First-principles data

Q: What does rev-vdW-DF2 give for an ordered monolayer of the phosphonic acid C18H39O3P (R-PO(OH)2 → RPO3* + H2, R = octadecyl) on clean Al(111) (4.84 molecules/nm², 1 per cell) (remark: this kind of calculation missed its lab check; such changes were mostly too negative; a thicker slab binds a little more weakly; the molecules pull a cation off the surface, and may etch it)?
A: The overlayer-induced change in work function ΔW is -1.80 eV.

Q: What does LAK on r²SCAN geometries give for a Zn atom (bonded to 4 O; 2.75 Å from the defect) at interstitial H (charge -1; as a hydroxyl; nearest metals Ga at 2.5 Å, Zn at 2.6 Å, Ga at 2.7 Å, Zn at 2.7 Å and Zn at 2.9 Å) in non-crystalline Ga-Zn oxide of metal composition Ga:Zn = 2:1 (remark: such values missed their lab check; a learned potential made the glass; metals trap two of the electrons; includes a lasting rearrangement of the glass)?
A: The C_Q(⁶⁷Zn) is 25.9 MHz.

Q: What does HSE06 on r²SCAN geometries give for a Zn atom (neighbours O at 1.95, 1.98, 1.99 and 2.07 Å; nearest metal Zn at 2.81 Å; 2.43 Å from the defect) at interstitial H (charge +1; as a hydroxyl; nearest metals Zn at 2.4 Å, Zn at 2.4 Å, Zn at 2.6 Å, In at 2.6 Å and In at 2.9 Å) in non-crystalline In-Zn oxide of metal composition In:Zn = 1:3 (remark: such values missed their lab check; a learned potential made the glass; the sign means little, as η is near 1)?
A: The C_Q(⁶⁷Zn) is 24.4 MHz and the asymmetry η_Q of the quadrupole coupling tensor is 0.90.

Task: estimate the r²SCAN+rVV10 with HSE06 band edges result for tantalum in an interstitial position (Ta_i) in Ge4SeS3 in P-1 (alloy with an ordered atomic arrangement) (remark: a lower state may be missing; spin-orbit coupling matters here, and is left out; less sure for a partly filled d or f shell; a charge may not be stable).
Answer: (2+/3+) triple donor level above the valence band 0.76 eV, (2+/3+) triple donor level below the conduction band 0.86 eV, (+/2+) double donor level above the valence band 0.78 eV, (+/2+) double donor level below the conduction band 0.84 eV, (0/+) donor level above the valence band 0.92 eV and (0/+) donor level below the conduction band 0.70 eV

Task: estimate the HSE result for a defect pair of germanium replacing yttrium and germanium replacing yttrium (Ge_Y–Ge_Y) in C-type Y2O3 (+1 charge state, spin-1/2, at Y sites with 6 and 6 O neighbors at average distances of 2.28 and 2.28 Å respectively, near-C1 symmetry) (remark: this charge is never the stable one).
Answer: net unpaired spin on all germanium atoms combined 0.50 electrons, net unpaired spin on all oxygen atoms combined 0.47 electrons and net unpaired spin on all yttrium atoms combined 0.03 electrons

Q: What does RPBE on r²SCAN geometries give for Ag on Si's site in TiSi in Pnma (rich limits set by the pure elements or spontaneous vacancies, ignoring other compounds) (remark: not checked against measurements)?
A: The Ag impurity formation energy in the Ti-rich limit, referenced to bulk Ag is 0.91 eV and the Ag impurity formation energy in the Si-rich limit, referenced to bulk Ag is 2.39 eV.

Task: estimate the HSE06 on r²SCAN geometries result for a Zn atom (bonded to 4 O; 3.29 Å from the defect) at an O vacancy holding one H (charge -1; as H on metal; the missing O was bonded to 1 Ga and 3 Zn; nearest metals Zn at 1.7 Å, Ga at 2.1 Å, Zn at 2.5 Å, Zn at 2.8 Å and In at 2.8 Å) in amorphous In-Ga-Zn oxide (In:Ga:Zn = 2:1:2) (remark: such values missed their lab check; a learned potential made the glass; it may ionize in a larger cell; metals trap two of the electrons, and in HSE06 such forms are almost never as stable as charge +1).
Answer: C_Q(⁶⁷Zn) -23.4 MHz

Task: estimate the r²SCAN result for an In atom (bonded to 5 O; to 6 O without the defect; 2.24 Å from the defect) at an O vacancy (charge +2; the missing O was bonded to 2 In and 1 Ga; nearest metals In at 2.2 Å, In at 2.2 Å, Ga at 2.9 Å, In at 3.1 Å and Ga at 3.2 Å) in amorphous In-Ga oxide (In:Ga = 2:1) (remark: not checked against measurements; a learned potential made the glass; without the cell's charged background, about 0.2 eV higher per unit of positive charge; with the core hole its sign may differ).
Answer: initial-state contribution to the In 1s binding energy shift from the average over In atoms in the defect-free film -0.04 eV and In 1s binding energy shift in the initial-state approximation, relative to the same atom without the defect 0.53 eV

Q: What does binary-encounter-Bethe (BEB) theory on Hartree-Fock orbitals with an ωB97M-V threshold give for gaseous GaCp (name: (cyclopentadienyl)gallium) (remark: this method missed its lab check)?
A: The peak electron-impact TICS is 14.2 Å².

Task: estimate the rev-vdW-DF2 result for the reaction Pt(CH3)2(CO)2* → Pt(CH2)(CH3)(CO)2* + H* on Si-terminated PtSi(011) (axes b < a < c) precovered with 2.5 H per nm² (1.58 nm² surface supercell).
Answer: d(C–H) at the transition state for the bond being cleaved 1.57 Å, ν‡ (magnitude of the imaginary frequency, fixed slab) 1248 cm-1, q_Bader(ads) at the TS -1.21 e and ZPE correction to the forward barrier -0.16 eV

Q: What does r²SCAN+rVV10 give for the reaction O-H* + O-Ta(NtBu)(NEt2)2* → (O)2Ta(NtBu)(NEt2)* + HNEt2 (later ligand exchange; following O-H* + Ta(NtBu)(NEt2)3 → O-Ta(NtBu)(NEt2)2* + HNEt2; the grafted Ta is bonded to one O of the surface) on amorphous Ta2O5 surface bearing 4.7 OH groups per nm² (surface cell area 1.27 nm²) (remark: one patch of a glass that a learned potential made; other bonds change too; the starting surface has a lower form)?
A: The zero-point correction to the activation barrier is -0.09 eV.

Task: estimate the GGA-PBEsol result for F diffusion along the (20-21)[1-210] symmetric tilt grain boundary in hcp Ru (remark: the same calculation in r2SCAN missed its lab check).
Answer: segregation energy from the Ru lattice interior, most stable bulk site as reference (negative = stable segregation) -1.66 eV

Q: What does r²SCAN molecular dynamics give for the recoil ejection of F from the surface of initially bare Ge(100), with buckled dimers (p(2×2)), then modified (added HF: 1.6 per nm²) (kick along the outward normal to the F atom, which has 1 F-Ge bond to the surface and is outermost, 1.28 nm² cell at 0 K) (remark: this method missed its lab check on differences between elements' cohesive energies)?
A: The recoil energy threshold is 5.11 eV and the recoil-threshold to frozen-atom-removal energy ratio is 1.05.

Q: What does r²SCAN+rVV10 give for a surface O atom (bonded to H and Al, and to Zr of the adsorbate; 0.2 Å above the adsorbate-free surface's top heavy atom) beside reacted Zr(NMe2)4 (turned into C8H25N4Zr (with H from the slab, on O)) on amorphous Al2O3 with 7.2 OH per nm² (coverage 0.45 per nm²) (remark: one small patch, and a learned potential made the glass; the surface is metastable, as it has a lower form; other products may be lower)?
A: The bond distance R(O–H) is 0.96 Å, the bond distance R(O–Al) is 1.77 Å and the bond length between surface O and adsorbate Zr is 2.38 Å.

Task: estimate the LAK on r²SCAN geometries result for an O atom (bonded to 4 Ga; 2.64 Å from the defect) at interstitial H (charge -1; as H on metal; nearest metals Ga at 1.6 Å, Ga at 2.1 Å, In at 2.9 Å, Ga at 3.0 Å and Ga at 3.0 Å) in non-crystalline In-Ga oxide of metal composition In:Ga = 1:5 (remark: such values missed their lab check; a learned potential made the glass; usually not the lowest form at this charge).
Answer: ¹⁷O QCC (C_Q) -1.77 MHz

Q: What does LAK on r²SCAN geometries give for an O atom (bonded to 1 In and 2 Ga; 3.36 Å from the defect) at an O vacancy (charge +2; the missing O was bonded to 2 In and 2 Ga; nearest metals Ga at 2.2 Å, In at 2.4 Å, In at 2.5 Å, Ga at 3.0 Å and Ga at 3.3 Å) in amorphous multicomponent oxide with In, Ga and Zn cations in a mole ratio of 2:3:1 (remark: such values missed their lab check; a learned potential made the glass)?
A: The ¹⁷O QCC (C_Q) is 5.14 MHz.

Q: What does HSE06 on r²SCAN+rVV10 geometries give for polar orthorhombic (Pca21) HfO2 with Ba on 3.12% of the cation sites and Nb on 6.25% of the cation sites (stress-free, one quasi-random Hf29Nb2BaO64 cell, uniform polarization reversal through the tetragonal structure)?
A: The calculated band gap (at the transition state) is 4.77 eV.

Q: What does RPBE//rev-vdW-DF2 give for the dissociation of MoF6* into MoF5* and F* on the Si-terminated Mo3Si(110) surface precovered with 8.9 Si atoms/nm² (1.35 nm² surface supercell) (remark: further bonds break past the saddle)?
A: The E_TS − E_IS, with the adsorbed reactant as initial state is 0.38 eV, the E_TS − E(gas-phase reactant) is -0.82 eV and the transition-state destabilisation relative to the clean surface, both energies referenced to the gas (positive = less stable) is -0.60 eV.

Q: What does HSE give for Ce on Al's site in rhombohedral LaAlO3 in R-3c (remark: less sure for a partly filled d or f shell; r2SCAN misplaces the host's 4f levels; the host's gap may be too narrow; not checked against measurements)?
A: The (0/+) donor level above the valence band is 4.17 eV and the (0/+) donor level below the conduction band is 1.30 eV.

Q: What does vdW-DF2 give for EtOH adsorbed on bare TaC(100) (coverage 0.78 per nm², intact)?
A: The shortest bond from adsorbate O to surface Ta is 2.38 Å.

Q: What does HISS give for a defect pair of fluorine replacing oxygen and a missing gallium atom (F_O–v_Ga) in monoclinic Ga2O3 (Ga site: 4-fold O coordination, mean distance 1.84 Å, O site: 3-fold Ga coordination, mean distance 1.91 Å, net moment 1 μB (q = -1) and 0 μB (q = -2), metastable geometry for q = -2) (remark: the host also self-traps holes; such values missed their lab check)?
A: The classical (Franck-Condon) emission energy for radiative hole capture at charge -2 is 1.51 eV and the E_abs for hole photoemission to the valence band from q = -1 (vertical) is 4.34 eV.

Q: What does HSE06 on r²SCAN geometries give for an O atom (bonded to 3 In and 1 Ga; to 2 In and 1 Ga without the defect; 2.43 Å from the defect) at interstitial H (charge -1; as H on metal; nearest metals Zn at 1.9 Å, Ga at 2.0 Å, In at 2.1 Å, In at 3.1 Å and In at 3.1 Å) in amorphous multicomponent oxide with In, Ga and Zn cations in a mole ratio of 10:1:1 (remark: such values missed their lab check; a learned potential made the glass; usually not the lowest form at this charge)?
A: The ¹⁷O QCC (C_Q) is 2.26 MHz.

Q: What does PBEsol ΔSCF on r²SCAN+rVV10 geometries give for an N atom (bonded to 2 C, and to Ga of the surface) of intact adsorbed pyridine on clean (10-10) surface of GaN (coverage 1.01 × 10¹⁴ cm⁻²) (remark: its lab check passed, but had no case like this; less sure, as electrons probably drifted into a level that the hole pulls down)?
A: The N 1s binding energy (referenced to the vacuum level of the adsorbate-free surface, calibrated to one measured line) is 405.58 eV and the N 1s relative binding energy (substrate line set to zero) is 3.50 eV.

Task: estimate the PW6B95-D3(BJ)//ωB97X-D3(BJ) result for the gas-phase protolysis Ir(acac)(CO)2 + (CH3)3CNH2 → Ir((CH3)3CNH)(CO)2 + Hacac (Hacac: acetylacetone (enol), acac: acetylacetonate) (remark: the same calculation in ωB97M-V missed its lab check on transition metals' reaction enthalpies).
Answer: 298 K reaction enthalpy 120.7 kJ mol⁻¹

Task: estimate the optB88-vdW//rev-vdW-DF2 result for the reaction Ti(N(CH3)2)3(Cp)* → Ti(CH3NCH2)(N(CH3)2)2(Cp)* + H* on Si-terminated C54-TiSi2(111) precovered with 17.6 Ti per nm² (1.82 nm² surface supercell) (remark: the same calculation in rev-vdW-DF2 missed its lab check on clean surfaces' barriers; the program warned about an electronic state).
Answer: E_TS − E(gas-phase reactant) -3.19 eV

Task: estimate the HSE result for a defect pair of germanium replacing indium and magnesium replacing indium (Ge_In–Mg_In) in cubic In2O3 (charge +1, spin 1/2, on the In site with 6 O at a mean 2.18 Å and the In site with 6 O at a mean 2.19 Å, about C1 symmetry, nucleus: In with 6 O at 2.11 to 2.29 Å, 2.29 Å from the atom with the most spin) (remark: a lower, rearranged state exists).
Answer: C_Q(¹¹⁵In) 181 MHz, asymmetry of the EFG tensor 0.54, Voronoi spin population of the atom -0.006 electrons, net s-electron spin within the atom's projector augmented-wave sphere -0.003 electrons, l = 1 component of the spin population in the atom's PAW sphere -0.005 electrons and d-orbital spin population in the atom's PAW sphere -0.001 electrons

Task: estimate the PBEsol on rescaled r²SCAN geometries result for a free-standing 0.86 nm diameter [001] nanowire of PdSi in Pnma (24 atoms per repeat, as Pd12Si12, 300 K, current along the wire) (remark: not checked against measurements; partly reconstructed from the ideal cut).
Answer: ballistic conductance G_b with E_F shifted by -0.2 eV 2.25 G₀, ballistic conductance G_b with E_F shifted by -0.1 eV 3.01 G₀, ballistic conductance G_b with E_F shifted by +0.1 eV 1.98 G₀ and ballistic conductance G_b with E_F shifted by +0.2 eV 1.69 G₀

Q: What does rev-vdW-DF2 give for the reaction CH3OH* → CH3O* + H* on Mo(110) precovered with 7.1 CO per nm² (1.12 nm² cell) (remark: this method missed its lab check on clean surfaces' barriers; the barrier may be too high, as the path starts above the reactants' lowest state; any barrier to entering the layer is left out)?
A: The E_TS − E(gas-phase reactant) is -0.61 eV.

Q: What does rev-vdW-DF2 give for atomic O on NbSi2(10-12), Si termination, precovered by 11.7 O per nm² (1.53 nm² surface supercell) (remark: the surface itself rearranges; the layer has a lower arrangement that the search missed; may include a further rebuilding of the surface)?
A: The shortest O–Si bond length between adsorbate and surface is 1.66 Å.

Q: What does GGA-PBEsol give for the band of the Hf-N stretch of N bonded to two C and Hf (one mode per cell) at the reacting site before the step N-Hf(NH2)(NEtMe)2* + NH3 → N-Hf(NH2)2(NEtMe)* + HNEtMe (earlier: Hf(NEtMe)4 binds at N-H and loses NEtMe as HNEtMe, then NH3 replaces the grafted group's NEtMe with NH2, releasing HNEtMe) on β-Si3N4(0001) with NH2 and NH coverages of 6.0 and 6.0 nm⁻² (1.5 nm² supercell) (remark: not checked against measurements; less sure, as it couples to atoms that were held)?
A: The IR band intensity per simulation cell (electric field along the surface normal) is 0.1 km/mol.

Task: estimate the r²SCAN+rVV10 result for the reaction C2H2(g) → C2H2* (addition to dangling bonds; one C atom bonds to each site) at two neighbouring rebonded atoms at a step's foot (bare Si and bare Si) on clean 2×1-reconstructed Si(001) surface containing rebonded SB steps (surface cell area 4.73 nm²) (remark: this method missed its lab check on barriers; a barrierless path may exist; a higher saddle may lie on the way; a lower path may exist; a structure isn't fully relaxed; the saddle may be that of another motion; the steps were kept buckled, though a level form with spins is lower in some methods; the surface has already gained unpaired spins).
Answer: activation barrier relative to the adsorbed state 2.31 eV

Q: What does r²SCAN ΔSCF on r²SCAN+rVV10 geometries give for a surface Cu atom (bonded to 2 O; 0.6 Å below the adsorbate-free surface's top heavy atom) beside reacted 1,3-dimethylimidazol-2-ylidene (turned into C5H8N2O (with O from the slab, with no bond to the surface)) on bare Cu2O(111) (coverage 0.81 per nm²) (remark: its lab check passed, but had no case like this; another termination may be more stable; the surface is metastable, as it has a lower form; includes a rearrangement of the slab; its calibration, in a metal, may not carry over; other products may be lower; less sure for a transition metal in a compound)?
A: The Cu 2p3/2 binding energy (referenced to the vacuum level of the adsorbate-free surface, calibrated to one measured line) is 937.58 eV.